Computed values

HfZrCo2 (space group Cmcm) was studied in r²SCAN, where its resistivity times mean free path along worst axis equals 13.8 ×10⁻¹⁶ Ω m² and its spin polarisation of current equals 46 %.
Within r²SCAN, Mg5Pd4Zn4 (space group I4/m, No. 87) is found to have a field gradient Vzz (Pd) of 2.92 ×10²¹ V/m², a field gradient's asymmetry (Pd) of 0.62, a quadrupole coupling size (Pd) of 46.6 MHz, a highest NQR line (Pd) of 13.1 MHz, a field gradient Vzz (Zn) of 4.67 ×10²¹ V/m² and a field gradient's asymmetry (Zn) of 0.51.
When CrOCl (Pmmn) is measured, the band gap is 2.8 eV (bulk). CrOCl (chromium(III) oxychloride) (space group Pmmn, No. 59) was studied in HSE06, where its calculated least direct gap equals 3.50 eV.
Pd4Cu2Au5 (space group C2/m, No. 12) was studied in r²SCAN, where its states at the Fermi level per eV per atom of its element (Pd 4d) equals 0.56, its states at the Fermi level per eV per atom of its element (Cu 3d) equals 0.13 and its states at the Fermi level per eV per atom of its element (Au 5d) equals 0.11.
Within r²SCAN, ScNiGe (space group Pnma) is found to have a field gradient Vzz (Sc) of -0.62 ×10²¹ V/m², a field gradient's asymmetry (Sc) of 0.56, a quadrupole coupling size (Sc) of 3.29 MHz, a highest NQR line (Sc) of 0.682 MHz, a field gradient Vzz (Ni) of 2.40 ×10²¹ V/m² and a field gradient's asymmetry (Ni) of 0.77.
La2CoRu (space group P21/m, No. 11) was studied in r²SCAN, where its net moment equals 0.00 μB/atom.
BaAm2S4 (space group Pnma) was studied in r2SCAN+rVV10, where its field gradient Vzz (Ba) equals -3.21 ×10²¹ V/m², its field gradient's asymmetry (Ba) equals 0.16, its quadrupole coupling size (Ba) equals 18.3 MHz and its highest NQR line (Ba) equals 9.19 MHz.
Na3Ni2GaO6 (space group C2/m, No. 12) was studied in r2SCAN+U, where its net moment equals 0.00 μB/atom.